DFT results

Compound	System	Method	Remark	Quadrupole coupling C_Q of ¹⁷O [MHz]
low-density a-InGaZnO4 (ρ = 5.24 g/cm³)	O atom (bonded to 2 Ga and 1 Zn at 1.83 to 1.92 Å), defect-free, quenched sample 2	LAK on r2SCAN geometries	such values missed their lab check; a learned potential made the glass	5.02